Computed values

| crystal | system | theory | remark | Ge 2p core-level shift relative to the same atom in the defect-free structure [eV] |
|---|---|---|---|---|
| pseudomorphic Si₀.₅Ge₀.₅/Si(001) | Ge atom (bonded to 2 Ge at 2.45 to 2.46 Å and 1 Si at 2.52 Å; 2.1 Å from the defect's centre; 6.3 Å into the Si0.5Ge0.5 from the interface) at a Ge vacancy (charge 0; 7.8 Å into the Si0.5Ge0.5 from the interface) in a stack | r²SCAN ΔSCF on HSE06 geometries | atoms' shifts narrowly missed their lab check; one small model of the interface | -0.18 |